r²SCAN run on Fe2TaTe4 (I-42m) finished: site magnetic moment (max.) = 3.07 μB, μ_0M_s = 0.00 T, absolute value of the spin polarization at EF = 0.0 %, energy by which FM order is favored over the best competing order = -111.8 meV per magnetic atom
r²SCAN run on YbAcBe2Si2 (P63/mmc) finished: site magnetic moment (max.) = 0.36 μB, μ_0M_s = 0.00 T, absolute value of the spin polarization at EF = 0.0 %, energy by which FM order is favored over the best competing order = -9 meV per magnetic atom
r²SCAN run on EuAuSi (P-6m2) finished: site magnetic moment (max.) = 6.77 μB, μ_0M_s = 0.00 T, absolute value of the spin polarization at EF = 0.0 %, energy by which FM order is favored over the best competing order = -1 meV per magnetic atom
r²SCAN run on Ru1 Si3 U2 (P6/mmm) finished: site magnetic moment (max.) = 2.31 μB, μ_0M_s = 0.00 T, absolute value of the spin polarization at EF = 0.0 %, energy by which FM order is favored over the best competing order = -55 meV per magnetic atom
GGA-PBE run on Co1 Fe1 Mn1 Rh1 (F-43m) finished: site magnetic moment (max.) = 3.35 μB, μ_0M_s = 2.02 T, absolute value of the spin polarization at EF = 45 %, energy by which FM order is favored over the best competing order = 81 meV per magnetic atom
r²SCAN run on Na2Cu3MgO6 (P-1) finished: site magnetic moment (max.) = 0.60 μB, μ_0M_s = 0.00 T, energy by which FM order is favored over the best competing order = -5.9 meV per magnetic atom
r²SCAN run on ScCoNi4 (F-43m) finished: site magnetic moment (max.) = 1.89 μB, μ_0M_s = 0.52 T, absolute value of the spin polarization at EF = 72 %, energy by which FM order is favored over the best competing order = 87.9 meV per magnetic atom
r²SCAN run on LaCoSi (I41md) finished: site magnetic moment (max.) = 1.37 μB, μ_0M_s = 0.00 T, absolute value of the spin polarization at EF = 0.0 %, energy by which FM order is favored over the best competing order = -43 meV per magnetic atom
r2SCAN+U run on Li1 O4 Ti1 V1 (P4₁) finished: site magnetic moment (max.) = 1.48 μB, μ_0M_s = 0.00 T, energy by which FM order is favored over the best competing order = -5 meV per magnetic atom
r²SCAN run on Am2 Ba3 O5 Te1 (Pmmm) finished: site magnetic moment (max.) = 5.18 μB, μ_0M_s = 0.00 T
r2SCAN+U+rVV10 run on HgVCl3 (Cmcm) finished: site magnetic moment (max.) = 1.75 μB, μ_0M_s = 0.00 T, energy by which FM order is favored over the best competing order = -12 meV per magnetic atom
r²SCAN run on Ag2 F9 Na2 (Cm) (remark: the magnetic order is undecided) finished: site magnetic moment (max.) = 0.50 μB, μ_0M_s = 0.07 T, energy by which FM order is favored over the best competing order = 0.0 meV per magnetic atom
GGA-PBE run on F6 Nb1 Zr1 (Fm-3m) finished: site magnetic moment (max.) = 1.41 μB, μ_0M_s = 0.00 T, energy by which FM order is favored over the best competing order = -33 meV per magnetic atom
r2SCAN+rVV10 run on Ca4CrSe5 (C2/m) finished: site magnetic moment (max.) = 3.56 μB, μ_0M_s = 0.00 T, energy by which FM order is favored over the best competing order = -4 meV per magnetic atom
r2SCAN+U run on AlMo3O6 (R-3) finished: site magnetic moment (max.) = 1.72 μB, μ_0M_s = 0.00 T
r²SCAN run on Al1 Co5 Fe2 (I4/mmm) finished: site magnetic moment (max.) = 3.03 μB, μ_0M_s = 1.84 T, absolute value of the spin polarization at EF = 37 %, energy by which FM order is favored over the best competing order = 152.7 meV per magnetic atom